P63mc ZnO(11-20) on I-42d CuAlS2(101)
functional: r2SCAN+rVV10
work of separation: 1.22 J/m²
shortest distance across: 1.73 Å
interface dipole: -0.805 eV

V₂O₅(001) (P2₁/m)/CdS(101̄0) (P6₃mc) junction
functional: r2SCAN+rVV10
work of separation: 0.250 J/m²
shortest distance across: 2.33 Å
interface dipole: 0.904 eV

CaCl₂(010) (Pnnm)/SrHCl(001) (P4/nmm) junction
functional: r2SCAN+rVV10
work of separation: 0.445 J/m²
shortest distance across: 2.83 Å
interface dipole: 0.759 eV

In(110) (I4/mmm)/B₆O(011̄2) (R3̄m) junction
functional: r2SCAN+rVV10
remark: this method failed a lab check: work of separation
work of separation: 2.14 J/m²

SrF₂(111) (Fm3̄m)/RbDyO₂(0001) (R3̄m) junction
functional: r2SCAN+rVV10
work of separation: 0.154 J/m²
shortest distance across: 3.06 Å
interface dipole: 0.215 eV

WN(101̄2) (P6̄m2)/MgO(100) (Fm3̄m) junction, lattice match 2
functional: r2SCAN+rVV10
remark: this method failed a lab check: work of separation
work of separation: 1.96 J/m²

BN(0001) (P6₃/mmc)/AuI(001) (P4₂/ncm) junction
functional: r2SCAN+rVV10
work of separation: 0.264 J/m²
shortest distance across: 3.50 Å
interface dipole: -0.138 eV

ScSb(100) (Fm3̄m)/BeSe(110) (F4̄3m) junction, lattice match 2
functional: r2SCAN+rVV10
remark: this method failed a lab check: work of separation
work of separation: 0.234 J/m²